Calculated properties

[DFT (r2SCAN)] Al3Sc (Pm-3m) (remark: not checked against measurements): bulk ballistic conductance per unit area along [111] at 300 K = 0.546 ×10¹⁵ S/m²
[harmonic transition-state theory on r2SCAN+rVV10//rev-vdW-DF2] decomposition of adsorbed Al(N(CH3)2)F2 to adsorbed AlF2 and N(CH3)2 on aluminum-terminated RuAl(100) (remark: the same calculation in rev-vdW-DF2 missed its lab check on barriers): log10 k_fwd (s⁻¹) at 200 °C = -2.6, log10 k_fwd (s⁻¹) at 300 °C = 0.2, log10 k_fwd (s⁻¹) at 400 °C = 2.2, log10 k_b (s⁻¹ per site, unit coverages) at 300 °C = 12.0, log10 of the probability of reaction per surface impingement from the gas at 300 °C = 0.0